compound & theory & calculated band gap [eV] & measured \\
\hline
B2 KI & DFT-PBE & 3.24 & KI (B1 (NaCl-type), Fm-3m): band gap = 6.2 eV \\